Relaxed structures from a DFT study of these cases:
- a 2-atom Mo cluster on bare IrO2(110)
- a single Mo adatom on bare IrO2(110)
- a 3-atom Mo cluster on bare IrO2(110)
- a 4-atom Mo cluster on bare IrO2(110)
- a 5-atom Mo cluster on bare IrO2(110)
- a 6-atom Mo cluster on bare IrO2(110)

They can include metastable forms and reference structures, such as a clean host or a free molecule. Learned potentials proposed many of the starting structures, and made any amorphous part.

A slab (Ir36Mo4O72), relaxed in PBEsol with the first 36 atoms held:
112
Lattice="11.395 0 0 -4.3741 10.5221 0 0 0 27.2" pbc="T T F"
O 0 0 2
O 8.767 1.754 2
O 6.139 3.507 2
O 3.51 5.261 2
O 0.882 7.015 2
O -1.746 8.768 2
O 2.398 0.748 3.21
Ir 4.383 0.877 3.21
Ir 10.081 0.877 3.21
O 6.369 1.006 3.21
O -0.23 2.501 3.21
Ir 1.755 2.63 3.21
Ir 7.453 2.63 3.21
O 3.741 2.76 3.21
O 8.536 4.255 3.21
Ir -0.873 4.384 3.21
Ir 4.824 4.384 3.21
O 1.112 4.514 3.21
O 5.908 6.008 3.21
Ir 2.196 6.138 3.21
Ir 7.894 6.138 3.21
O -1.516 6.267 3.21
O 3.28 7.762 3.21
Ir -0.432 7.892 3.21
Ir 5.266 7.892 3.21
O 7.251 8.021 3.21
O 0.652 9.516 3.21
Ir -3.06 9.645 3.21
Ir 2.638 9.645 3.21
O 4.623 9.775 3.21
O 0 0 4.419
O 8.767 1.754 4.419
O 6.139 3.507 4.419
O 3.51 5.261 4.419
O 0.882 7.015 4.419
O -1.746 8.768 4.419
O 4.541 1.086 5.124
O 1.889 2.845 5.119
O -0.779 4.591 5.126
O 8.02 6.358 5.145
O 5.416 8.094 5.149
O 2.793 9.816 5.137
Ir 5.749 0.042 6.322
O 2.029 0.189 6.303
Ir 3.111 1.81 6.31
O -0.599 1.94 6.291
Ir 0.464 3.575 6.306
O 8.164 3.695 6.272
Ir -2.162 5.329 6.348
O 5.538 5.45 6.292
O 2.91 7.198 6.287
O 0.28 8.954 6.301
Ir 0.043 0.054 6.383
O 6.83 1.675 6.416
Ir 8.809 1.811 6.369
O 4.199 3.44 6.391
Ir 6.186 3.564 6.351
O 1.558 5.193 6.414
Ir 3.549 5.322 6.358
Ir 0.925 7.07 6.377
Ir 6.619 7.073 6.37
Ir -1.707 8.825 6.382
Ir 4.001 8.815 6.362
O -1.065 6.944 6.459
O 7.705 8.697 6.467
O 5.078 10.447 6.461
O 4.423 0.867 7.505
O 1.735 2.688 7.492
O -0.937 4.298 7.538
O 7.861 6.084 7.594
O 5.237 7.836 7.602
O 2.569 9.533 7.566
O 8.853 1.887 8.341
O 6.291 3.673 8.295
O 3.612 5.452 8.314
O 0.05 0.072 8.368
O 0.985 7.112 8.362
O -1.682 8.829 8.374
O 3.828 2.899 9.176
O 2.475 0.865 9.362
Ir 4.489 1.003 9.498
Ir 1.817 2.784 9.481
Ir -0.814 4.503 9.47
Ir 4.957 4.558 9.451
Ir 7.98 6.246 9.542
Ir 5.361 7.999 9.548
Ir 2.758 9.742 9.499
Ir 10.124 1.003 9.593
O 6.481 1.085 9.571
O -0.176 2.638 9.645
Ir 7.534 2.715 9.579
O 1.152 4.628 9.615
Ir 2.266 6.223 9.609
O -1.437 6.354 9.632
Ir -0.321 7.952 9.615
Ir -3.007 9.692 9.571
O 4.712 9.871 9.631
O 8.609 4.359 9.662
O 3.377 7.86 9.704
O 6.014 6.14 9.764
O 7.326 8.092 9.763
O 0.771 9.621 9.795
O 8.814 1.851 10.764
O 5.962 3.408 10.8
O 3.543 4.978 10.84
O 0.978 7.087 10.796
O 0.056 0.12 10.927
O -1.603 8.926 10.915
Mo 1.731 1.098 11.245
Mo 3.987 2.944 11.235
Mo -0.439 10.401 11.628
Mo 3.287 1.494 13.131

A slab (Ir36Mo5O72, net moment 1.2 μB), relaxed in r2SCAN+rVV10 with the first 36 atoms held:
113
Lattice="11.395 0 0 -4.3741 10.5221 0 0 0 27.2" pbc="T T F"
O 0 0 2
O 8.767 1.754 2
O 6.139 3.507 2
O 3.51 5.261 2
O 0.882 7.015 2
O -1.746 8.768 2
O 2.398 0.748 3.21
Ir 4.383 0.877 3.21
Ir 10.081 0.877 3.21
O 6.369 1.006 3.21
O -0.23 2.501 3.21
Ir 1.755 2.63 3.21
Ir 7.453 2.63 3.21
O 3.741 2.76 3.21
O 8.536 4.255 3.21
Ir -0.873 4.384 3.21
Ir 4.824 4.384 3.21
O 1.112 4.514 3.21
O 5.908 6.008 3.21
Ir 2.196 6.138 3.21
Ir 7.894 6.138 3.21
O -1.516 6.267 3.21
O 3.28 7.762 3.21
Ir -0.432 7.892 3.21
Ir 5.266 7.892 3.21
O 7.251 8.021 3.21
O 0.652 9.516 3.21
Ir -3.06 9.645 3.21
Ir 2.638 9.645 3.21
O 4.623 9.775 3.21
O 0 0 4.419
O 8.767 1.754 4.419
O 6.139 3.507 4.419
O 3.51 5.261 4.419
O 0.882 7.015 4.419
O -1.746 8.768 4.419
O 4.489 0.982 5.119
O 1.831 2.734 5.113
O -0.81 4.536 5.111
O 7.958 6.294 5.127
O 5.379 8.054 5.134
O 2.739 9.744 5.129
Ir 5.744 0.045 6.338
O 2.034 0.175 6.309
Ir 3.118 1.795 6.315
O -0.609 1.93 6.276
Ir 0.454 3.559 6.301
O 8.152 3.69 6.281
Ir -2.167 5.316 6.327
O 5.525 5.448 6.307
O 2.901 7.197 6.32
O 0.285 8.946 6.324
Ir 0.043 0.044 6.364
O 6.82 1.674 6.401
Ir 8.803 1.803 6.351
O 4.187 3.431 6.403
Ir 6.171 3.564 6.361
O 1.549 5.18 6.405
Ir 3.541 5.319 6.367
O -1.073 6.931 6.431
Ir 0.915 7.064 6.385
Ir 6.609 7.071 6.363
O 7.706 8.686 6.447
Ir -1.699 8.814 6.384
Ir 3.996 8.814 6.358
O 5.076 10.44 6.423
O 4.425 0.882 7.541
O 1.762 2.647 7.474
O -0.93 4.361 7.507
O 7.854 6.076 7.581
O 5.247 7.864 7.607
O 2.615 9.593 7.577
O 0.059 0.073 8.323
O 8.84 1.848 8.294
O 6.263 3.664 8.327
O 3.668 5.51 8.352
O 0.961 7.143 8.39
O -1.648 8.865 8.373
O 1.197 4.617 9.282
O -0.21 2.624 9.445
Ir 1.775 2.707 9.445
O 3.807 2.92 9.418
Ir 10.129 0.997 9.534
O 6.521 1.123 9.515
Ir 4.981 4.554 9.547
Ir 8.004 6.286 9.511
Ir 5.379 8.007 9.543
Ir 2.76 9.759 9.496
O 2.533 0.844 9.575
Ir 4.551 1.028 9.566
Ir 7.59 2.736 9.555
Ir -0.823 4.531 9.556
Ir 2.339 6.305 9.592
Ir -2.997 9.75 9.551
O 4.723 9.877 9.607
O 8.637 4.393 9.726
O 6.052 6.149 9.731
O -1.447 6.443 9.658
Ir -0.333 8.051 9.654
O 7.342 8.139 9.681
O 0.807 9.649 9.73
O 3.393 7.906 9.799
O 8.865 1.855 10.744
O 0.211 0.387 10.825
O 6.149 3.413 10.824
O 3.709 5.451 10.949
O -1.583 9.14 10.935
O 0.93 6.996 11.005
Mo 0.84 5.041 11.185
Mo 3.323 3.51 11.349
Mo 2.985 0.538 11.592
Mo 1.113 1.87 11.813
Mo 4.991 2.189 11.963

A slab (Ir36Mo5O72, net moment 1.4 μB), relaxed in r2SCAN+rVV10 with the first 36 atoms held:
113
Lattice="11.395 0 0 -4.3741 10.5221 0 0 0 27.2" pbc="T T F"
O 0 0 2
O 8.767 1.754 2
O 6.139 3.507 2
O 3.51 5.261 2
O 0.882 7.015 2
O -1.746 8.768 2
O 2.398 0.748 3.21
Ir 4.383 0.877 3.21
Ir 10.081 0.877 3.21
O 6.369 1.006 3.21
O -0.23 2.501 3.21
Ir 1.755 2.63 3.21
Ir 7.453 2.63 3.21
O 3.741 2.76 3.21
O 8.536 4.255 3.21
Ir -0.873 4.384 3.21
Ir 4.824 4.384 3.21
O 1.112 4.514 3.21
O 5.908 6.008 3.21
Ir 2.196 6.138 3.21
Ir 7.894 6.138 3.21
O -1.516 6.267 3.21
O 3.28 7.762 3.21
Ir -0.432 7.892 3.21
Ir 5.266 7.892 3.21
O 7.251 8.021 3.21
O 0.652 9.516 3.21
Ir -3.06 9.645 3.21
Ir 2.638 9.645 3.21
O 4.623 9.775 3.21
O 0 0 4.419
O 8.767 1.754 4.419
O 6.139 3.507 4.419
O 3.51 5.261 4.419
O 0.882 7.015 4.419
O -1.746 8.768 4.419
O 4.494 0.975 5.125
O 1.855 2.732 5.114
O -0.794 4.501 5.121
O 7.961 6.285 5.116
O 5.316 8.036 5.126
O 2.744 9.805 5.135
O 2.024 0.169 6.307
Ir 3.114 1.784 6.323
O -0.609 1.924 6.324
Ir 0.478 3.536 6.315
O 8.143 3.693 6.325
Ir -2.171 5.312 6.318
O 5.523 5.445 6.31
Ir 0.923 7.066 6.336
Ir 6.594 7.075 6.325
O 2.904 7.197 6.293
O 0.279 8.946 6.294
Ir 0.036 0.042 6.383
Ir 5.741 0.045 6.361
O 6.809 1.677 6.446
Ir 8.792 1.805 6.375
O 4.183 3.419 6.414
Ir 6.16 3.561 6.383
O 1.556 5.174 6.39
Ir 3.542 5.308 6.366
O -1.067 6.928 6.385
O 7.691 8.687 6.409
Ir -1.71 8.812 6.36
Ir 3.977 8.827 6.363
O 5.066 10.445 6.447
O 1.802 2.612 7.516
O -0.887 4.347 7.51
O 7.879 6.211 7.516
O 4.362 0.83 7.574
O 5.238 7.859 7.583
O 2.626 9.632 7.613
O 1.059 7.26 8.263
O -1.649 8.904 8.337
O 0.086 0.067 8.378
O 8.769 1.79 8.37
O 6.164 3.62 8.389
O 3.618 5.418 8.351
O 1.186 4.595 9.323
O -1.454 6.37 9.274
O 8.585 4.357 9.431
Ir 4.48 0.96 9.506
Ir 1.881 2.682 9.508
Ir -0.814 4.461 9.498
Ir 2.273 6.299 9.512
Ir 7.912 6.292 9.527
Ir -0.296 8.041 9.489
Ir 5.319 7.997 9.521
Ir 10.13 0.923 9.587
O -0.143 2.563 9.586
Ir 7.478 2.681 9.592
O 3.822 2.815 9.617
Ir 4.823 4.464 9.643
Ir -2.967 9.715 9.63
Ir 2.726 9.736 9.56
O 2.517 0.806 9.695
O 6.433 1.074 9.716
O 7.287 8.137 9.668
O 4.688 9.847 9.702
O 5.915 6.126 9.76
O 3.358 7.87 9.759
O 0.75 9.629 9.759
O 0.189 0.24 10.905
O 8.945 1.995 10.923
O 3.239 5.163 10.915
O -1.683 8.56 10.888
O 6.134 3.545 10.979
O 0.787 6.878 11.018
Mo -1.267 6.505 11.226
Mo 1.269 4.628 11.299
Mo 7.772 4.599 11.27
Mo 0.434 2.202 11.531
Mo 9.784 3.505 11.94

A slab (Ir36Mo5O72, net moment 1.7 μB), relaxed in r2SCAN+rVV10 with the first 36 atoms held:
113
Lattice="11.395 0 0 -4.3741 10.5221 0 0 0 27.2" pbc="T T F"
O 0 0 2
O 8.767 1.754 2
O 6.139 3.507 2
O 3.51 5.261 2
O 0.882 7.015 2
O -1.746 8.768 2
O 2.398 0.748 3.21
Ir 4.383 0.877 3.21
Ir 10.081 0.877 3.21
O 6.369 1.006 3.21
O -0.23 2.501 3.21
Ir 1.755 2.63 3.21
Ir 7.453 2.63 3.21
O 3.741 2.76 3.21
O 8.536 4.255 3.21
Ir -0.873 4.384 3.21
Ir 4.824 4.384 3.21
O 1.112 4.514 3.21
O 5.908 6.008 3.21
Ir 2.196 6.138 3.21
Ir 7.894 6.138 3.21
O -1.516 6.267 3.21
O 3.28 7.762 3.21
Ir -0.432 7.892 3.21
Ir 5.266 7.892 3.21
O 7.251 8.021 3.21
O 0.652 9.516 3.21
Ir -3.06 9.645 3.21
Ir 2.638 9.645 3.21
O 4.623 9.775 3.21
O 0 0 4.419
O 8.767 1.754 4.419
O 6.139 3.507 4.419
O 3.51 5.261 4.419
O 0.882 7.015 4.419
O -1.746 8.768 4.419
O 4.462 0.93 5.11
O 1.783 2.68 5.111
O -0.875 4.44 5.122
O 7.903 6.208 5.131
O 5.332 7.997 5.137
O 2.726 9.715 5.128
Ir 5.726 0.014 6.327
O 1.997 0.153 6.299
Ir 3.097 1.761 6.295
O -0.636 1.919 6.327
Ir 0.445 3.542 6.314
Ir -2.178 5.3 6.343
O 5.515 5.418 6.349
O 2.892 7.168 6.332
O 0.259 8.92 6.309
Ir 0.006 0.03 6.366
O 6.795 1.646 6.406
Ir 8.773 1.79 6.385
O 4.174 3.394 6.376
Ir 6.155 3.533 6.382
O 8.135 3.675 6.355
O 1.542 5.159 6.378
Ir 3.534 5.287 6.366
O -1.089 6.916 6.377
Ir 0.903 7.043 6.364
Ir 6.587 7.049 6.365
O 7.672 8.671 6.396
Ir -1.734 8.795 6.355
Ir 3.975 8.792 6.367
O 5.044 10.425 6.422
O 4.374 0.799 7.5
O 1.785 2.653 7.466
O -0.87 4.441 7.542
O 7.882 6.141 7.586
O 5.244 7.865 7.617
O 2.594 9.583 7.587
O 11.39 0.007 8.327
O 3.631 5.446 8.342
O 0.931 7.131 8.331
O -1.74 8.79 8.306
O 8.768 1.816 8.369
O 6.186 3.581 8.382
O -0.203 2.562 9.294
O 3.767 2.812 9.272
O 2.46 0.743 9.379
Ir 1.771 2.611 9.438
Ir 10.126 0.939 9.55
O 1.182 4.558 9.478
Ir 7.904 6.213 9.518
Ir 2.239 6.274 9.544
Ir -3.01 9.672 9.542
Ir 2.691 9.73 9.529
Ir 4.452 0.908 9.55
Ir 7.503 2.707 9.645
Ir -0.851 4.454 9.578
Ir 4.87 4.505 9.578
O -1.508 6.349 9.606
Ir -0.433 7.979 9.566
Ir 5.288 7.979 9.561
O 7.265 8.085 9.65
O 6.451 1.061 9.674
O 8.541 4.358 9.703
O 3.314 7.872 9.733
O 0.693 9.592 9.714
O 4.657 9.854 9.723
O 5.939 6.1 9.798
O 0.224 0.325 10.824
O 0.768 6.915 10.83
O -1.727 8.838 10.751
O 9.015 2.031 10.915
O 3.452 5.289 10.932
O 6.019 3.435 10.986
Mo 4.211 2.647 11.18
Mo 1.742 4.318 11.453
Mo 1.167 1.798 11.794
Mo -0.841 3.018 11.784
Mo -0.178 5.446 11.908

A slab (Ir36Mo5O72), relaxed in r2SCAN+rVV10 with the first 36 atoms held:
113
Lattice="11.395 0 0 -4.3741 10.5221 0 0 0 27.2" pbc="T T F"
O 0 0 2
O 8.767 1.754 2
O 6.139 3.507 2
O 3.51 5.261 2
O 0.882 7.015 2
O -1.746 8.768 2
O 2.398 0.748 3.21
Ir 4.383 0.877 3.21
Ir 10.081 0.877 3.21
O 6.369 1.006 3.21
O -0.23 2.501 3.21
Ir 1.755 2.63 3.21
Ir 7.453 2.63 3.21
O 3.741 2.76 3.21
O 8.536 4.255 3.21
Ir -0.873 4.384 3.21
Ir 4.824 4.384 3.21
O 1.112 4.514 3.21
O 5.908 6.008 3.21
Ir 2.196 6.138 3.21
Ir 7.894 6.138 3.21
O -1.516 6.267 3.21
O 3.28 7.762 3.21
Ir -0.432 7.892 3.21
Ir 5.266 7.892 3.21
O 7.251 8.021 3.21
O 0.652 9.516 3.21
Ir -3.06 9.645 3.21
Ir 2.638 9.645 3.21
O 4.623 9.775 3.21
O 0 0 4.419
O 8.767 1.754 4.419
O 6.139 3.507 4.419
O 3.51 5.261 4.419
O 0.882 7.015 4.419
O -1.746 8.768 4.419
O 4.292 0.74 5.138
O 1.679 2.48 5.128
O -0.919 4.26 5.11
O 7.821 6.028 5.107
O 5.175 7.797 5.127
O 2.55 9.557 5.138
O 6.75 1.593 6.325
O 4.128 3.342 6.316
Ir 0.431 3.466 6.33
O 1.504 5.099 6.303
Ir 9.191 5.222 6.291
O -1.132 6.854 6.297
Ir 6.548 6.983 6.321
O 7.633 8.603 6.314
O 5.007 10.356 6.33
O 1.96 0.095 6.429
Ir 3.049 1.716 6.361
Ir 8.734 1.72 6.363
O -0.667 1.848 6.412
Ir 6.109 3.474 6.371
O 8.101 3.603 6.392
Ir 3.486 5.226 6.363
O 5.469 5.357 6.387
Ir 0.851 6.986 6.362
O 2.838 7.114 6.413
Ir -1.776 8.737 6.375
Ir 3.92 8.737 6.353
O 0.209 8.869 6.426
Ir 1.294 10.492 6.369
Ir 6.996 10.486 6.367
O -0.82 4.466 7.512
O 7.927 6.112 7.479
O 4.41 0.931 7.601
O 1.794 2.696 7.571
O 5.238 7.88 7.553
O 2.673 9.697 7.605
O 8.678 1.679 8.319
O 3.415 5.147 8.332
O 0.807 6.963 8.321
O 6.979 10.486 8.336
O 6.053 3.387 8.354
O -1.776 8.727 8.358
Ir -0.923 4.283 9.42
O 5.851 5.906 9.376
O 7.205 7.939 9.406
Ir 4.325 0.784 9.533
O -0.296 2.432 9.527
Ir 1.686 2.542 9.495
O 8.507 4.143 9.54
Ir 4.693 4.237 9.543
Ir 7.887 6.018 9.458
Ir -3.094 9.642 9.548
Ir 2.566 9.56 9.546
Ir 9.997 0.847 9.555
Ir 7.404 2.516 9.585
O 1.03 4.422 9.563
Ir 2.069 6.045 9.556
O -1.542 6.16 9.588
Ir -0.465 7.801 9.588
Ir 5.19 7.813 9.566
O 0.592 9.434 9.631
O 2.348 0.703 9.709
O 6.305 0.915 9.665
O 3.642 2.645 9.737
O 3.197 7.676 9.741
O 4.553 9.702 9.798
O 8.726 1.698 10.764
O 3.399 5.218 10.826
O 0.819 6.919 10.767
O 6.897 10.46 10.828
O 6.054 3.4 10.944
O -1.8 8.711 10.947
Mo 6.258 5.312 11.272
Mo 7.906 7.784 11.295
Mo 4.329 6.733 11.802
Mo 5.845 9.018 11.803
Mo 6.264 7.09 13.149

A slab (Ir36Mo5O72, net moment 0.9 μB), relaxed in r2SCAN+rVV10 with the first 36 atoms held:
113
Lattice="11.395 0 0 -4.3741 10.5221 0 0 0 27.2" pbc="T T F"
O 0 0 2
O 8.767 1.754 2
O 6.139 3.507 2
O 3.51 5.261 2
O 0.882 7.015 2
O -1.746 8.768 2
O 2.398 0.748 3.21
Ir 4.383 0.877 3.21
Ir 10.081 0.877 3.21
O 6.369 1.006 3.21
O -0.23 2.501 3.21
Ir 1.755 2.63 3.21
Ir 7.453 2.63 3.21
O 3.741 2.76 3.21
O 8.536 4.255 3.21
Ir -0.873 4.384 3.21
Ir 4.824 4.384 3.21
O 1.112 4.514 3.21
O 5.908 6.008 3.21
Ir 2.196 6.138 3.21
Ir 7.894 6.138 3.21
O -1.516 6.267 3.21
O 3.28 7.762 3.21
Ir -0.432 7.892 3.21
Ir 5.266 7.892 3.21
O 7.251 8.021 3.21
O 0.652 9.516 3.21
Ir -3.06 9.645 3.21
Ir 2.638 9.645 3.21
O 4.623 9.775 3.21
O 0 0 4.419
O 8.767 1.754 4.419
O 6.139 3.507 4.419
O 3.51 5.261 4.419
O 0.882 7.015 4.419
O -1.746 8.768 4.419
O 4.266 0.729 5.104
O 1.636 2.523 5.117
O -1.006 4.218 5.135
O 7.79 5.957 5.138
O 5.199 7.716 5.123
O 2.554 9.487 5.108
O 6.746 1.567 6.289
Ir 3.026 1.71 6.3
O 4.12 3.324 6.28
Ir 0.393 3.469 6.347
O 1.488 5.085 6.306
O -1.136 6.831 6.311
O 7.64 8.582 6.306
Ir 3.932 8.707 6.311
O 5.003 10.339 6.285
Ir 1.286 10.469 6.297
O 1.949 0.082 6.412
Ir 8.731 1.702 6.37
O -0.679 1.833 6.432
Ir 6.106 3.449 6.377
Ir 3.481 5.203 6.364
Ir 9.173 5.21 6.373
O 5.468 5.333 6.446
Ir 0.848 6.963 6.378
Ir 6.56 6.957 6.359
O 2.842 7.089 6.421
Ir -1.772 8.712 6.373
O 0.208 8.844 6.377
Ir 6.986 10.467 6.36
O 8.089 3.584 6.456
O 4.364 0.915 7.479
O 1.81 2.713 7.53
O 2.67 9.645 7.481
O -0.84 4.432 7.603
O 7.928 6.184 7.61
O 5.328 7.981 7.561
O 8.724 1.672 8.34
O 3.451 5.11 8.327
O 6.921 10.373 8.312
O 6.06 3.373 8.355
O 0.779 6.833 8.36
O -1.837 8.607 8.352
O 0.579 9.372 9.072
Ir 1.651 2.485 9.433
Ir 2.545 9.471 9.45
O 2.265 0.605 9.507
Ir 4.254 0.684 9.47
O 6.267 0.859 9.461
Ir 7.411 2.533 9.55
Ir -0.954 4.264 9.539
Ir 7.831 5.983 9.541
O 3.223 7.566 9.497
Ir 5.208 7.673 9.472
Ir 10.048 0.748 9.566
O -0.303 2.383 9.57
O 3.608 2.592 9.628
Ir 4.697 4.205 9.594
O 1.038 4.356 9.631
O 5.841 5.81 9.604
Ir 2.143 5.94 9.572
Ir -0.499 7.759 9.579
Ir -3.186 9.508 9.563
O 8.48 4.136 9.72
O 7.171 7.857 9.662
O 4.582 9.576 9.726
O -1.598 6.136 9.805
O 3.438 5.115 10.764
O 6.955 10.404 10.763
O 8.73 1.661 10.915
O 5.923 3.138 10.931
O 0.854 6.838 10.925
O -1.77 8.85 10.869
Mo 5.826 1.228 11.414
Mo 3.684 10.426 11.521
Mo 1.508 8.591 11.556
Mo -0.371 9.918 11.778
Mo 2.307 10.09 13.332

A slab (Ir36Mo5O72, net moment 3.7 μB), relaxed in r2SCAN+rVV10 with the first 36 atoms held:
113
Lattice="11.395 0 0 -4.3741 10.5221 0 0 0 27.2" pbc="T T F"
O 0 0 2
O 8.767 1.754 2
O 6.139 3.507 2
O 3.51 5.261 2
O 0.882 7.015 2
O -1.746 8.768 2
O 2.398 0.748 3.21
Ir 4.383 0.877 3.21
Ir 10.081 0.877 3.21
O 6.369 1.006 3.21
O -0.23 2.501 3.21
Ir 1.755 2.63 3.21
Ir 7.453 2.63 3.21
O 3.741 2.76 3.21
O 8.536 4.255 3.21
Ir -0.873 4.384 3.21
Ir 4.824 4.384 3.21
O 1.112 4.514 3.21
O 5.908 6.008 3.21
Ir 2.196 6.138 3.21
Ir 7.894 6.138 3.21
O -1.516 6.267 3.21
O 3.28 7.762 3.21
Ir -0.432 7.892 3.21
Ir 5.266 7.892 3.21
O 7.251 8.021 3.21
O 0.652 9.516 3.21
Ir -3.06 9.645 3.21
Ir 2.638 9.645 3.21
O 4.623 9.775 3.21
O 0 0 4.419
O 8.767 1.754 4.419
O 6.139 3.507 4.419
O 3.51 5.261 4.419
O 0.882 7.015 4.419
O -1.746 8.768 4.419
O 4.298 0.732 5.116
O 1.629 2.481 5.11
O -0.995 4.269 5.119
O 7.757 5.957 5.132
O 5.179 7.726 5.133
O 2.571 9.48 5.123
O 6.75 1.571 6.285
Ir 3.024 1.702 6.305
O 4.106 3.326 6.294
Ir 0.391 3.464 6.311
O 1.484 5.08 6.295
Ir 9.159 5.217 6.348
O -1.136 6.833 6.307
O 7.636 8.579 6.302
O 5.005 10.338 6.294
Ir 1.315 10.464 6.319
O 1.954 0.071 6.382
Ir 8.732 1.7 6.357
O -0.682 1.833 6.404
Ir 6.098 3.458 6.362
O 8.084 3.587 6.426
Ir 3.469 5.212 6.373
O 5.455 5.341 6.444
Ir 0.853 6.958 6.38
Ir 6.548 6.962 6.364
O 2.838 7.095 6.437
Ir -1.771 8.709 6.361
Ir 3.927 8.716 6.352
O 0.221 8.844 6.418
Ir 6.988 10.462 6.365
O 4.415 0.899 7.489
O 1.715 2.654 7.502
O -0.828 4.465 7.55
O 7.924 6.182 7.598
O 5.31 7.949 7.599
O 2.687 9.678 7.565
O 8.675 1.62 8.307
O 6.095 3.435 8.317
O -1.866 8.542 8.341
O 6.879 10.35 8.325
O 3.432 5.169 8.351
O 0.813 6.855 8.372
O 2.272 0.613 9.121
O 0.546 9.401 9.44
Ir 4.222 0.747 9.45
O -0.362 2.38 9.471
Ir 1.611 2.473 9.491
Ir 7.417 2.53 9.541
O 3.613 2.647 9.466
Ir -0.986 4.263 9.464
Ir 4.776 4.277 9.531
Ir 7.782 6.027 9.533
Ir 5.177 7.757 9.531
Ir -3.175 9.522 9.531
Ir 9.963 0.771 9.562
O 8.45 4.157 9.559
Ir 2.102 5.951 9.632
Ir -0.558 7.706 9.573
Ir 2.584 9.503 9.633
O 0.97 4.364 9.689
O 5.826 5.895 9.698
O -1.631 6.114 9.75
O 3.228 7.578 9.663
O 6.263 0.903 9.752
O 7.146 7.896 9.751
O 4.532 9.64 9.778
O 0.068 0.114 10.825
O 8.705 1.687 10.754
O 5.974 3.212 10.841
O 3.322 4.83 10.927
O -1.762 8.802 10.87
O 0.782 6.842 10.972
Mo 1.014 8.748 11.273
Mo 3.241 2.886 11.441
Mo 5.352 1.404 11.611
Mo -1.207 10.511 11.76
Mo 1.319 1.349 11.871

A slab (Ir36Mo5O72, net moment 2.7 μB), relaxed in r2SCAN+rVV10 with the first 36 atoms held:
113
Lattice="11.395 0 0 -4.3741 10.5221 0 0 0 27.2" pbc="T T F"
O 0 0 2
O 8.767 1.754 2
O 6.139 3.507 2
O 3.51 5.261 2
O 0.882 7.015 2
O -1.746 8.768 2
O 2.398 0.748 3.21
Ir 4.383 0.877 3.21
Ir 10.081 0.877 3.21
O 6.369 1.006 3.21
O -0.23 2.501 3.21
Ir 1.755 2.63 3.21
Ir 7.453 2.63 3.21
O 3.741 2.76 3.21
O 8.536 4.255 3.21
Ir -0.873 4.384 3.21
Ir 4.824 4.384 3.21
O 1.112 4.514 3.21
O 5.908 6.008 3.21
Ir 2.196 6.138 3.21
Ir 7.894 6.138 3.21
O -1.516 6.267 3.21
O 3.28 7.762 3.21
Ir -0.432 7.892 3.21
Ir 5.266 7.892 3.21
O 7.251 8.021 3.21
O 0.652 9.516 3.21
Ir -3.06 9.645 3.21
Ir 2.638 9.645 3.21
O 4.623 9.775 3.21
O 0 0 4.419
O 8.767 1.754 4.419
O 6.139 3.507 4.419
O 3.51 5.261 4.419
O 0.882 7.015 4.419
O -1.746 8.768 4.419
O 4.236 0.694 5.134
O 1.634 2.429 5.14
O -0.948 4.196 5.126
O 7.796 5.953 5.108
O 5.135 7.721 5.103
O 2.503 9.516 5.115
O 6.742 1.576 6.301
O 4.119 3.318 6.304
O 1.502 5.071 6.301
Ir 9.189 5.199 6.315
O -1.135 6.827 6.278
Ir 6.543 6.956 6.295
O 7.625 8.578 6.282
Ir 3.904 8.721 6.297
O 5 10.336 6.278
Ir 1.274 10.48 6.344
Ir 3.03 1.699 6.372
Ir 8.735 1.694 6.366
Ir 0.416 3.449 6.366
Ir 6.103 3.455 6.374
O 8.098 3.582 6.428
Ir 3.485 5.2 6.372
O 5.465 5.334 6.369
Ir 0.851 6.955 6.359
O 2.834 7.09 6.412
Ir -1.784 8.712 6.365
O 0.202 8.844 6.43
Ir 6.986 10.462 6.378
O 1.948 0.073 6.457
O -0.674 1.826 6.45
O 7.941 6.154 7.488
O 5.242 7.927 7.478
O 2.701 9.737 7.53
O 4.423 0.928 7.598
O 1.788 2.678 7.615
O -0.802 4.506 7.575
O 8.701 1.602 8.329
O 0.806 6.87 8.307
O -1.798 8.665 8.332
O 6.03 3.329 8.364
O 3.41 5.078 8.359
O 6.945 10.399 8.362
O 5.824 5.846 8.997
O 7.147 7.855 9.423
Ir 2.53 9.476 9.43
Ir 4.298 0.73 9.523
Ir 1.671 2.463 9.543
O 8.455 4.047 9.53
Ir -0.967 4.172 9.491
Ir 7.781 5.947 9.465
O 3.146 7.59 9.527
Ir -0.474 7.741 9.55
Ir 5.138 7.693 9.456
O 0.573 9.369 9.537
Ir -3.103 9.533 9.55
Ir 9.954 0.708 9.596
O 6.289 0.824 9.604
O -0.32 2.314 9.605
Ir 7.382 2.41 9.578
Ir 4.74 4.225 9.591
O 0.992 4.335 9.644
Ir 2.041 5.96 9.567
O 4.492 9.599 9.636
O 2.34 0.615 9.738
O 3.648 2.594 9.787
O -1.611 6.088 9.785
O 8.68 1.587 10.769
O 0.788 6.871 10.754
O 6.043 3.226 10.937
O 3.309 5.059 10.926
O -1.828 8.54 10.853
O 6.881 10.269 10.962
Mo 6.723 8.352 11.338
Mo 6.65 5.003 11.5
Mo 4.727 6.261 11.507
Mo -2.616 6.907 11.675
Mo 6.74 6.795 13.229
